According to r²SCAN+rVV10, a surface Si atom (bonded to 3 Si, and to Ge of the adsorbate; 0.4 Å below the adsorbate-free surface's top heavy atom) beside reacted GeCl4 (split into Cl2Ge (on Si) and 2 × Cl (on Si)) on bare Si(100), with buckled dimers (p(2×2)) (coverage 0.85 per nm²) (remark: other products may be lower) has a min. Si-Si bond distance of 2.33 angstrom, a maximum Si–Si bond length of 2.37 angstrom and a d(Si–Ge_ads) of 2.49 angstrom.

According to r²SCAN+rVV10, a surface Si atom (bonded to 3 Si and 4 Ti, and to Al of the adsorbate; 0.6 Å below the adsorbate-free surface's top heavy atom) beside intact adsorbed AlMe2(OiPr) on bare, unpassivated (001) surface of the C54 polymorph of TiSi₂ (coverage 0.64 per nm²) (remark: the thin slab distorts; the surface is metastable, as it has a lower form; a bond of the surface opens) has a min. Si-Si bond distance of 2.29 angstrom, a maximum Si–Si bond length of 2.37 angstrom, a shortest Si–Ti bond length of 2.52 angstrom, a longest Si–Ti bond of 2.88 angstrom and a d(Si–Al_ads) of 2.60 angstrom.